Simulation summary

Compound; System; Functional; Remark; Quadrupole coupling C_Q of ¹⁷O [MHz]
amorphous InGaZnO4 of low density (5.53 g/cm³); "O atom (bonded to 1 Ga and 2 Zn; to 2 Ga and 1 Zn without the defect; 3.55 Å from the defect) at interstitial H (charge -1; as a hydroxyl; nearest metals Zn at 2.3 Å, In at 2.6 Å, Zn at 2.9 Å, In at 2.9 Å and Ga at 2.9 Å)"; HSE06 on r2SCAN geometries; "such values missed their lab check; a learned potential made the glass; metals trap two of the electrons, and in HSE06 such forms are almost never as stable as charge +1"; -4.64